Simulation summary

Within PET-OMat corrected by r2SCAN, by classical dynamics, Na3ErCl6 (C2/m, monoclinic) (element: Na, temperature: 600, vacancies: 2) is found to have a log₁₀ Dtr of Na (or upper bound) at 600 K for a vacancy fraction of 2% on its sublattice (classical MD, DFT-corrected potential) of -5.33 cm²/s and a base-10 logarithm of the sodium ion conductivity (or its upper limit) at 600 K with 2% vacancies on the sodium sublattice from molecular dynamics using a DFT-corrected interatomic potential of -0.57 S/cm.

Within PET-OMat corrected by r2SCAN, by classical dynamics, Na3Er2Cl9 (R32) (element: Na, temperature: 600, vacancies: 2) is found to have a log₁₀ Dtr of Na (or upper bound) at 600 K for a vacancy fraction of 2% on its sublattice (classical MD, DFT-corrected potential) of -6.94 cm²/s and a base-10 logarithm of the sodium ion conductivity (or its upper limit) at 600 K with 2% vacancies on the sodium sublattice from molecular dynamics using a DFT-corrected interatomic potential of -2.36 S/cm.

KNaTiO3 (C2/c, monoclinic) (element: Na, temperature: 600, vacancies: 2) was studied in PET-MAD corrected by r2SCAN, by classical dynamics (remark: an upper limit), where its log₁₀ Dtr of Na (or upper bound) at 600 K for a vacancy fraction of 2% on its sublattice (classical MD, DFT-corrected potential) equals -7.86 cm²/s and its log₁₀ σ_Na (ionic, 600 K, 2% of Na sites vacant, value or upper limit) equals -3.32 log₁₀ of S/cm.

Within PET-MAD corrected by r2SCAN, by classical dynamics, Ruddlesden–Popper NaLaTiO4 (element: Na, temperature: 600, vacancies: 2) (remark: an upper limit) is found to have a log₁₀ Dtr of Na (or upper bound) at 600 K for a vacancy fraction of 2% on its sublattice (classical MD, DFT-corrected potential) of -7.43 cm²/s and a log₁₀ σ_Na (ionic, 600 K, 2% of Na sites vacant, value or upper limit) of -2.93 log₁₀ of S/cm.

NaGaF4 (C2) (element: Na, temperature: 600, vacancies: 2) was studied in PET-MAD corrected by r2SCAN, by classical dynamics (remark: an upper limit), where its log₁₀ Dtr of Na (or upper bound) at 600 K for a vacancy fraction of 2% on its sublattice (classical MD, DFT-corrected potential) equals -6.72 cm²/s and its log₁₀ σ_Na (ionic, 600 K, 2% of Na sites vacant, value or upper limit) equals -2.20 log₁₀ of S/cm.